DFT results

Na2AgSbBr6 (R3), neutral Na interstitial, 30-atom cell
functional: hybrid DFT (HSE06)
computed energy gap between occupied and unoccupied states: 0.000 eV

BaMnAs2O8 (C2/m), neutral H interstitial, 36-atom cell
functional: r2SCAN+rVV10
remark: not the ground state
computed energy gap between occupied and unoccupied states: 0.723 eV

TlHSnF6 (P1, triclinic), neutral Tl vacancy (V_Tl), 36-atom cell
functional: DD-RSH-CAM
computed energy gap between occupied and unoccupied states: 4.101 eV
net spin magnetization integrated over the cell: 1 μB
largest atomic spin magnetic moment: 0.391 μB

ordered Rb0.5K2.5As (P3m1, trigonal), neutral K vacancy (V_K) (next to 3 As, 3 K and 3 Rb), 24-atom cell
functional: DFT-PBEsol
computed energy gap between occupied and unoccupied states: 0.000 eV

In2GaAl3N6 (Pm, monoclinic), Si-on-N substitution (Si_N) (site 2 of 6), 16.7% Si
functional: revPBE0
computed energy gap between occupied and unoccupied states: 0.000 eV

Al6P5Sb (P3m1, trigonal), S-on-P substitution (S_P) (site 5 of 5), 1 in 15
functional: rMS-RPBEl
computed energy gap between occupied and unoccupied states: 0.000 eV

BaUO4 (Pbcm, orthorhombic), neutral F interstitial (F_i), 24-atom cell
functional: hybrid DFT (HSE06)
computed energy gap between occupied and unoccupied states: 2.098 eV
net spin magnetization integrated over the cell: 1 μB
largest atomic spin magnetic moment: 0.671 μB

Mg3Pb5S7Se (Cm, monoclinic), neutral S vacancy (V_S) (site 5 of 7), 48-atom cell
functional: r2SCAN+SOC
computed energy gap between occupied and unoccupied states: 0.000 eV